DFT results

Compound, Symmetry, Functional, Bulk over shear modulus, Longitudinal sound speed [km/s], Transverse sound speed [km/s], Mean sound speed [km/s], Debye temperature [K], Minimum lattice thermal conductivity [W/(m K)]
Ba2Y3Si2O8F5, Pba2, r2SCAN, 2.15, 5.76, 3.09, 3.45, 423, 1.1
HgSc2S4, Fd-3m, r2SCAN, 2.95, 4.98, 2.41, 2.71, 286, 0.69